First-principles data

crystal, space group, system, method, remark, ionisation energy [eV]
ZnBe3O4, "I-42m, No. 121", "(100) surface plane, 4.0-Å-thick slab", HISS, "doubtful: the cells may differ in a second way, such as a distortion that only some of them made, so their differences needn't come from the stated change", 7.9
boron monoselenide, "P-3m1, No. 164", "sheet, 2L", HSE06+D3, doubtful: the cell may not be fully relaxed, 5.8
RhNaRb2Cl6, "P-3m1, No. 164", "(11-20) surface plane, 10.4-Å-thick slab", r²SCAN, -, 6.1
KAs2, "C2/m, No. 12", "(110) surface plane, 13.7-Å-thick slab", TM, -, 3.8